First-principles data

Within r²SCAN+rVV10, Bi2TeS2 (Pnma, No. 62) is found to have a formation energy from the elements of -0.35 eV/atom. Fe2Tb3Si3 (Cmcm, No. 63) was studied in DFT-r2SCAN, where its formation energy from the elements equals -0.64 eV/atom. Within r²SCAN+rVV10, Fe3As4 (C2/m) is found to have a formation energy from the elements of -0.09 eV/atom. Hg2OS (P1, No. 1) was studied in r²SCAN+rVV10, where its formation energy from the elements equals -0.48 eV/atom. Within DFT-r2SCAN, SnCs4Ge8 (Cm, No. 8) is found to have a formation energy from the elements of -0.22 eV/atom. Within r²SCAN+U, CrTiO4 (I41md) is found to have a formation energy from the elements of -2.64 eV/atom. Within r²SCAN+U, NbCoF6 (P-1, No. 2) is found to have a formation energy from the elements of -2.90 eV/atom. Within DFT-r2SCAN, Ge2N (P-3, No. 147) is found to have a formation energy from the elements of 0.06 eV/atom.